Formula; Space group; Case; Functional; Result
SrSc2TiS6; C2/m, No. 12; -; r²SCAN+rVV10; E_form -2.1 eV/atom
Fe5Ga2O10; C2, No. 5; -; r²SCAN+U; magnetic moment 0.8 Bohr magnetons per atom
AlGeSiTe; P-3m1, No. 164; -; r²SCAN+rVV10; "density ρ 4.08 g/cm3; energy relative to competing phases 30 meV per atom; E_coh 4.00 eV/atom"
BiCrBPTe6; P-1, No. 2; -; r²SCAN+rVV10; energy relative to competing phases 95 meV per atom
TaNiSn; F-43m, No. 216; -; r²SCAN; magnetic moment 0.0 Bohr magnetons per atom
ScNiCuGa; F-43m, No. 216; -; r²SCAN; "density ρ 7.06 g/cm3; energy relative to competing phases 50 meV per atom; E_coh 4.31 eV/atom; total DOS at the Fermi energy 0.53 per eV per atom"
FeScAlCrTe6; P2_1/m, No. 11; -; r²SCAN+rVV10; "largest site-resolved magnetic moment 3.38 μ_B; J_s 0.00 T; energy change from FM to the most stable non-FM ordering -172 meV per magnetic atom"
TaSn; P6/mmm, No. 191; -; r²SCAN; "density ρ 10.80 g/cm3; energy relative to competing phases 77 meV per atom; E_coh 5.59 eV/atom; total DOS at the Fermi energy 0.50 per eV per atom"
GeV2S7; P1, No. 1; -; r²SCAN+rVV10; magnetic moment 0.0 Bohr magnetons per atom
Li4Mn(PO4)P; P-421m; (102) surface; r²SCAN; valence band maximum below the vacuum level 3.4 eV
Y2MnNi; I41md; -; r²SCAN; "maximum spin polarization of the current over all directions 7 %; max. AM spin splitting 0.61 eV; average AM spin splitting 0.104 eV; altermagnetic (AM) stabilisation energy ΔE = min(E_non-AM) − min(E_AM) 29.7 meV per magnetic atom"
cesium ruthenate(VI) (Cs2RuO4); Pnma, No. 62; -; r²SCAN; "largest site-resolved magnetic moment 0.79 μ_B; J_s 0.00 T; energy change from FM to the most stable non-FM ordering -3 meV per magnetic atom"